1. W2SSe3 (P2/m), -1% biaxial strain in the (001) plane: optB88-vdW strain-induced change in total energy 3.060 meV per atom, mean in-plane stress σ∥ (positive = tensile) -2.392 GPa
2. orthorhombic La2TiO5, +2.4% uniaxial strain along [100]: GGA-PBEsol strain-induced change in total energy 3.180 meV per atom, σ_uniaxial (tensile > 0) 2.899 GPa
3. In5Sn intermetallic (R32), +2% biaxial strain in the (0001) plane, other dimensions held: PBE+SOC (remark: doubtful) strain-induced change in total energy 4.816 meV per atom
4. magnesium osmium hydride (Mg2OsH6) (Fm-3m), +3% biaxial strain in the (111) plane: PET-OMat-S (machine-learned potential) strain-induced change in total energy 6.699 meV per atom, mean in-plane stress σ∥ (positive = tensile) 4.011 GPa
5. chalcopyrite CuGaTe2 (I-42d), +0.8% biaxial strain in the (001) plane: GGA-PBE strain-induced change in total energy 0.783 meV per atom, mean in-plane stress σ∥ (positive = tensile) 0.536 GPa
6. W2Mo intermetallic (P-3m1), +1.5% biaxial strain in the (0001) plane, other dimensions held: PET-MAD-S 1.6 (machine-learned potential) strain-induced change in total energy 11.13 meV per atom, mean in-plane stress σ∥ (positive = tensile) 7.294 GPa
7. molybdenum disulfide, ultrathin sheet, +1.6% uniaxial strain in its plane, at right angles to a shortest lattice vector: DFT-LDA strain-induced change in total energy 2.800 meV per atom, uniaxial stress (tension positive) 2.052 N/m
8. Sn5SbAs6 (Cm), -1% biaxial strain in the (100) plane: PET-OMAD-S (machine-learned potential) strain-induced change in total energy 0.836 meV per atom, mean in-plane stress σ∥ (positive = tensile) -0.555 GPa
9. tungsten, -4.5% biaxial strain in the (001) plane, other dimensions held: GFN1-xTB (tight binding) strain-induced change in total energy 163.5 meV per atom, mean in-plane stress σ∥ (positive = tensile) -39.03 GPa
10. zinc telluride (P63mc), -0.5% uniaxial strain along [0001]: GGA-PBEsol strain-induced change in total energy 0.234 meV per atom, σ_uniaxial (tensile > 0) -0.428 GPa
11. ε-Cu3Sn (Pmmn), -2% uniaxial strain along [001]: PET-OMAD-S (machine-learned potential) strain-induced change in total energy 1.397 meV per atom, σ_uniaxial (tensile > 0) -1.667 GPa
12. cesium rubidium tin iodide (CsRbSnI6) (F-43m), +1.5% uniaxial strain along [111]: PBEsol+D3(BJ) strain-induced change in total energy 0.768 meV per atom, σ_uniaxial (tensile > 0) 0.425 GPa